rock salt PbSe [#225], chromium at the lead position; DD-RSH-CAM (remark: this charge state isn't settled); nearest-neighbour Cr–Se distance, charge state 0 2.73 Å; off-centre displacement of the Cr atom at charge 0 0.03 Å